Computed values

Q: What does r²SCAN give for In6LuScO2 (space group No. 225) (keeping the Y6LuScO2 lattice)?
A: The average nearest-neighbor distance is 2.652 Å and the mean In-site bond distance (CN = 2) is 2.449 Å.

Q: What does MGGAC give for scandium monogermanide (space group No. 63)?
A: The density of electronic states g(E) within roughly 0.2 eV on either side of the Fermi level is 0.452 states/eV per atom and the Fermi-surface average of vF is 4.907 10⁵ m/s.

Q: What does optPBE-vdW give for Pt2CuAl (space group No. 65)?
A: The formation energy per atom is -0.66 eV/atom.

Task: estimate the r²SCAN result for LaNi2P2 (space group No. 139) (under biaxial strain of +1% in the (001) plane).
Answer: relative change in the (001) interplanar spacing -1.330 %

Q: What does LDA give for Mg3SSe2 (space group No. 71)?
A: The formation energy per atom is -1.38 eV/atom.

Q: What does HSE06 give for Hf3NbC2N2 (space group No. 187) (remark: without LO-TO splitting)?
A: The highest optical phonon frequency at Γ is 740 1/cm.

Task: estimate the r²SCAN result for Be2CdZn2S5 (space group No. 160) (pressurized to 4 GPa).
Answer: lowest zone-centre optic mode frequency (negative when imaginary) 39.74 1/cm, mean clamped-ion dielectric constant 5.349, orientationally averaged refractive index in the long-wavelength limit 2.313 and refractive index difference ne − no 0.077

Q: What does r²SCAN give for HfZrAsN (space group No. 160)?
A: The unit cell dimension a is 3.427 Å, the lattice parameter c is 18.39 Å, the mass density is 9.549 g/cm3, the average nearest-neighbor distance is 2.399 Å and the average distance between N and its 6 nearest neighbours is 2.325 Å.

Q: What does PBEsol give for Mg5NbO6 (space group No. 12) (remark: doubtful: a missing or small moment may come from starting with too little spin, or none)?
A: The mean atomic volume is 9.8 Å^3/atom.

Task: estimate the r²SCAN+D3(BJ)-ATM+SOC result for La4BiAsSb2 (space group No. 10).
Answer: mean atomic volume 33.8 Å^3/atom

Q: What does r²SCAN give for KAgZn3S2O2 (space group No. 8)?
A: The formation energy per atom is -1.02 eV/atom.

Q: What does LDA give for CaMgIn2 (space group No. 225)?
A: The formation energy per atom is -0.40 eV/atom.

Task: estimate the rVV10 result for YScS3 (space group No. 12).
Answer: direction-averaged hole mass mh (harmonic mean) 1.062 mₑ, VRH shear modulus G 18.62 GPa, Young's modulus E in the Hill approximation 48.17 GPa, frequency of the highest optical mode at Γ in the computed cell 327.8 1/cm, E_mix (ref. Sc2S3 and Y2S3, both P-3m1) 14.46 meV/atom and VRH Poisson's ratio 0.294

Q: What does PBEsol give for PdPt3Zn4 (space group No. 123) (keeping the PdAu3Zn4 lattice) (remark: without LO-TO splitting)?
A: The highest optical phonon frequency at Γ is 176 1/cm.

Q: What does r²SCAN give for Sc2ZnAl3 (space group No. 166) (under biaxial strain of +0.75% in the (0001) plane)?
A: The density of electronic states g(E) within roughly 0.2 eV on either side of the Fermi level is 0.663 states/eV per atom, the strain energy Es is 1.396 meV/atom and the mean in-plane normal stress in the tension-positive convention is 1.626 GPa.

Q: What does SevenNet-l3i5 (machine-learned potential) give for InGa4As3Sb2 (space group No. 160)?
A: The elastic tensor component C44 is 20.06 GPa, the VRH Poisson's ratio is 0.288, the theoretical Vickers hardness (Hv, empirical model) is 3.344 GPa, the polycrystalline P-wave velocity is 3.756 km/s, the polycrystalline shear wave velocity is 2.048 km/s and the elastic-constant Debye temperature TD is 226.4 K.

Q: What does WC give for CsRbSrSe2O8 (space group R3m)?
A: The electron band mass is 0.53 mₑ.

Q: What does optB88-vdW give for InScCu4 (space group No. 216)?
A: The density of electronic states g(E) within roughly 0.2 eV on either side of the Fermi level is 0.124 states/eV per atom.

Q: What does r²SCAN give for gallium(III) antimonide?
A: The mean atomic volume is 28.8 Å^3/atom.

Q: What does r²SCAN give for AgPbSeF (space group No. 129)?
A: The calculated minimum direct band gap is 1.948 eV.

Task: estimate the HSE12 result for Nb2Pd (space group No. 140).
Answer: lowest zone-centre optic mode frequency (negative when imaginary) 69.06 1/cm

Q: What does r²SCAN give for 211 MAX phase vanadium aluminium carbide (ε_[11-20] = -3%, uniaxial)?
A: The mean atomic volume is 11.6 Å^3/atom.

Q: What does PET-OMat-S (machine-learned potential) give for Pd5ZnAs (space group P4/mmm) (remark: without LO-TO splitting)?
A: The highest optical phonon frequency at Γ is 231 1/cm.

Q: What does r²SCAN give for TiPtGe (space group No. 187)?
A: The formation energy per atom is -0.80 eV/atom.

Task: estimate the HSE06 result for V2AlZn2 (space group P1).
Answer: density of electronic states g(E) within roughly 0.4 eV on either side of the Fermi level 0.314 states/eV per atom and frequency of the highest optical mode at Γ in the computed cell 353.3 1/cm

Task: estimate the HSE06 result for BaCa3S4 (space group P4/mmm) (at 2 GPa).
Answer: calculated band gap 3.05 eV

Q: What does PBEsol give for NbRu2 (space group P63/mmc) (on the lattice of MoRu2)?
A: The c-axis resistivity scaling figure of merit (ρ0λ) is 8.532 10⁻¹⁶ Ω m².

Q: What does PET-MAD-S 1.6 (machine-learned potential) give for Cd3Hg3Se2Te4 (space group No. 8) ([010] axis strained by +2.4%, remaining dimensions unchanged) (remark: without LO-TO splitting)?
A: The highest optical phonon frequency at Γ is 162 1/cm.

Task: estimate the HSE06 result for VMo2SiC4 (space group P3m1) (remark: doubtful: it includes the strain energy of another functional's geometry).
Answer: formation energy per atom 0.27 eV/atom

Q: What does r²SCAN give for Hf3TaC (space group Pm-3m) (remark: without LO-TO splitting)?
A: The highest optical phonon frequency at Γ is 541 1/cm.

Q: What does SevenNet-l3i5 (machine-learned potential) give for Hf2Al (space group No. 194) (remark: without LO-TO splitting)?
A: The highest optical phonon frequency at Γ is 283 1/cm.

Q: What does HSE06+D3(BJ) give for Hf2TiSe6 (space group No. 148) (under biaxial strain of -1.5% in the (0001) plane)?
A: The calculated band gap is 0.24 eV.